## W2Mo, (101) film, about 12 Å thick ({310} on the underlying cubic axes), with Ta for the outermost W
HSE06 hybrid DFT results
calculated band gap: 0.0 eV

## TiSn4Se10 [C2/m], sheet, 1 layer
r2SCAN+D3(BJ) results
cleavage energy: 0.3 J/m²